Compound  Symmetry  System  Functional  Remark  Result
AuInSn  F-43m  -  r²SCAN  -  lattice parameter along the a axis 6.632 angstrom
NiC2N2Se2  #12  -  HSE  -  total magnetic moment per atom 0.29 Bohr magnetons per atom
ordered Sn0.5Si2.5N4  #6  Vac_{N}⁰ center (site 4 of 8), supercell of 28 atoms  mBJ  -  theoretical max. energy gap near E_F 1.136 eV; theoretical E_gap (HOMO-LUMO) 0.908 eV
Mg2ZrRh4Ge  P4/mmm  Hf substituting for Zr, 1 in 4  MS1  -  substitution energy -0.27 eV
ordered InP0.375As0.25Sb0.375  #8  Si_{P} center (site 1 of 3), 1 out of 9  r²SCAN  doubtful  substitution energy 1.24 eV
GaGeSb  #166  Ga_{Sb}⁰ center, supercell of 24 atoms  SOGGA  -  DOS near E_F (about ±0.4 eV) 0.226 states/eV per atom
ordered HfTa0.5Nb1.5N3  #156  -  r²SCAN+rVV10  -  DOS near E_F (about ±0.4 eV) 0.248 states/eV per atom
Co3MnB2  #42  Vac_{B}⁰ center, supercell of 36 atoms  HISS  -  DOS near E_F (about ±0.4 eV) 0.146 states/eV per atom; spin polarization near the Fermi level 13.91 %; net magnetic moment of the simulation cell (spin only) 46.98 μB; largest local magnetic moment (spin contribution) 3.615 μB
ordered Hf0.5Ti0.5Ge2(010) slab  #38  3.7 Å thick film  r²SCAN  -  workfunction 4.41 eV
Al2Au8Y  #12  -  PET-OMAD-S (machine-learned potential)  without LO-TO splitting  maximum zone-center phonon frequency (no LO-TO splitting) 270 cm^-1
ordered Ta0.5Nb0.5As0.5P0.5  #1  Mo_{Nb} center (next to 2 As and 4 P), 1 out of 12  GGA-PBEsol  -  lattice parameter along the a axis 3.368 angstrom; b-axis length 3.362 angstrom; lattice parameter c 17.37 angstrom; average bond length at the dopant site (6 nearest neighbors) 2.535 angstrom; atomic volume change ΔΩ/Ω_0 -0.301 %
PdZrSi  #62  Sn_{Pd} center, 1 out of 8  PET-OMat-S (machine-learned potential)  -  substitution energy 2.30 eV
FeInB2O6  #148  -  PBEsol+DMFT  not the ground state  maximum dynamically screened moment of a d shell in the paramagnetic state 4.737 μB; instantaneous d-shell moment (maximum over sites) 4.761 μB
Al3Ru  #136  -  HSE  -  theoretical min. direct gap 1.270 eV
CoHfGe  #190  -  HSE  -  DOS near E_F (about ±0.4 eV) 0.285 states/eV per atom
RuCoNi  I4mm  (110) surface, 10.8 Å film  GGA-PBEsol  -  workfunction 4.98 eV